Simulation summary

According to r²SCAN, aluminum on nitrogen's site in a stack of monoclinic HfO$_{2}$(001) sandwiched between TiN(111) electrodes (at interface 1 in the electrode's terminating plane, bound to 6 Ti, defect density 6.3×10¹³ per cm²) (remark: one site in one model; the defect moves or rebonds away from this site; only its sign was checked against measurements) has a shift of the electron barrier (positive if the effective work function rises) of 0.04 eV. According to PBEsol, interstitial O in a heterostructure of monoclinic HfO$_{2}$(001) between TaN(001) electrodes (1.9 Å from the outermost atomic plane of the electrode at interface 1, 7.5×10¹³ cm⁻²) (remark: one site in one model; the defect moves or rebonds away from this site; only its sign was checked against measurements) has a shift of the electron barrier (positive if the effective work function rises) of 0.04 eV. According to LAK, La on Zr's site in a stack of orthorhombic Hf0.5Zr0.5O2 between TiN(111) electrodes (2.5 Å from the electrode's outer plane at interface 1, at a site bonded to 6 O, 6.3×10¹³ per cm²) (remark: one site in one model; the oxide holds a little charge at the Fermi level; only its sign was checked against measurements) has a shift of the electron barrier (positive if the effective work function rises) of 0.01 eV. According to PBEsol, interstitial H in a stack of amorphous Ta2O5 between TiN(001) electrodes (1.1 Å from the electrode's outer plane at interface 1, 8.6×10¹³ per cm²) (remark: one site in one model; the oxide holds a little charge at the Fermi level; only its sign was checked against measurements) has a shift of the electron barrier (positive if the effective work function rises) of -0.03 eV. According to PBEsol, interstitial hydrogen in an m-ZrO$_{2}$(010) stack contacted on both sides by TiN(001) electrodes, with an O excess of 5.5 nm⁻² (2.0 Å from the outermost atomic plane of the electrode at interface 1, 9.2×10¹³ cm⁻²) (remark: one site in one model; only its sign was checked against measurements) has a shift of the electron barrier (positive if the effective work function rises) of -0.09 eV. At the LAK level, Al on Mo's site in a stack of amorphous Al2O3 between Mo(110) electrodes (outermost electrode layer at interface 1, site coordinated by 3 Al + 10 Mo, 8.9×10¹³ cm⁻²) (remark: one site in one model; only its sign was checked against measurements) shows a shift of the electron barrier (positive if the effective work function rises) of -0.22 eV. According to PBEsol, an O vacancy in a stack of orthorhombic Hf0.5Zr0.5O2 between W(001) electrodes (1.9 Å from the electrode's outer plane at interface 2, at a site bonded to 1 W + 2 Zr, 7.5×10¹³ per cm²) (remark: one site in one model; the oxide holds a little charge at the Fermi level; only its sign was checked against measurements) has a shift of the electron barrier (positive if the effective work function rises) of -0.08 eV. At the r²SCAN level, C replacing O in the Pt(111)/m-HfO$_{2}$(010)/Pt(111) MIM stack (at interface 1, 1.3 Å away from the last atomic plane of the electrode, bonded to 2×Hf and 1×Pt, 9.4×10¹³ cm⁻²) (remark: one site in one model; the defect moves or rebonds away from this site; only its sign was checked against measurements) shows a shift of the electron barrier (positive if the effective work function rises) of -0.18 eV. At the HSE06 level, the Cl_O substitution in the W(110)/amorphous HfO$_{2}$/W(110) sandwich containing 6.2 extra O per nm² (at interface 1, 1.6 Å away from the last atomic plane of the electrode, bonded to 1×Hf and 2×W, 8.8×10¹³ cm⁻²) (remark: one site in one model; includes a wider rearrangement of the stack; only its sign was checked against measurements) shows a shift of the electron barrier (positive if the effective work function rises) of -0.13 eV. At the HSE06 level, substitutional F on the C site in the Ti$_{3}$AlC(001)/m-HfO$_{2}$(001)/Ti$_{3}$AlC(001) metal–insulator–metal stack (6-fold Ti-coordinated site in the electrode, 2.1 Å from interface 1, 7.5×10¹³ cm⁻²) (remark: one site in one model; includes a wider rearrangement of the stack; run without spin; only its sign was checked against measurements) shows a shift of the electron barrier (positive if the effective work function rises) of 0.01 eV. At the PBEsol level, O_i in an amorphous-SiO$_{2}$ stack bounded by Ru(0001) electrodes, with 1.1 more O atoms per nm² (1.2 Å from the outermost atomic plane of the electrode at interface 1, 10.5×10¹³ cm⁻²) (remark: one site in one model; only its sign was checked against measurements) shows a shift of the electron barrier (positive if the effective work function rises) of 0.01 eV. According to r²SCAN, the N_O substitution in the Mo(110)/amorphous SiO$_{2}$/Mo(110) sandwich containing 1.8 extra O per nm² (at interface 1, 1.5 Å away from the last atomic plane of the electrode, bonded to 2×Mo and 1×Si, 8.9×10¹³ cm⁻²) (remark: one site in one model; includes a wider rearrangement of the stack; only its sign was checked against measurements) has a shift of the electron barrier (positive if the effective work function rises) of -0.02 eV. According to PBEsol, interstitial O in a stack of amorphous Al2O3 between TaN(001) electrodes (1.8 Å from the electrode's outer plane at interface 2, 8.0×10¹³ per cm²) (remark: one site in one model; another form of the defect shifts it differently; only its sign was checked against measurements) has a shift of the electron barrier (positive if the effective work function rises) of 0.04 eV.